formula, space group, system, theory, theoretical band gap Eg [eV]
monoclinic ordered PdSi0.25Ge0.75, Pm, at 20 GPa, TPSS, 0.0
hexagonal ordered In0.5Ga0.5Se, P-6m2, -0.8% biaxial strain in the (0001) plane, HSE06@PBE, 1.4